crystal & space group & system & functional & remark & migration barrier (along c) [eV] & activation energy of diffusion, formation plus migration (along c, stoichiometric crystal at 300 °C) [eV] \\
\hline
pentatitanium trisilicide (Ti5Si3) & P63/mcm & silicon vacancy & r²SCAN & this method missed its lab check on diffusion in compounds; uses lower magnetic states in which it wasn't relaxed & 2.32 & 4.46 \\